First-principles data

SnCuLaS3 [P2_1/m] / r2SCAN meta-GGA (remark: doubtful: it relaxed to a cell whose proportions differ from the given one's by over 8%) / total (electronic + ionic) dielectric constant 17
Lu2CN2O2 [P6_3/mmc], lattice fixed to that of Y2CN2O2 / r2SCAN meta-GGA / total (electronic + ionic) dielectric constant 13
Na2CaSiSTe3 [Cm] / r2SCAN meta-GGA / total (electronic + ionic) dielectric constant 15
Al2BaO4 [Ama2], +2% biaxial strain parallel to (001), zero out-of-plane strain / r2SCAN meta-GGA / total (electronic + ionic) dielectric constant 13
MgCa2Se3 [P-3m1] / DFT (PBEsol) / total (electronic + ionic) dielectric constant 14
vacancy-ordered double perovskite ZrCs2Br6 / DFT (PBEsol) / total (electronic + ionic) dielectric constant 8
Al2AsP [C222] / DFT (PBEsol) / total (electronic + ionic) dielectric constant 11
SrZnPtO4 [P2/m] / DFT (PBEsol) / total (electronic + ionic) dielectric constant 11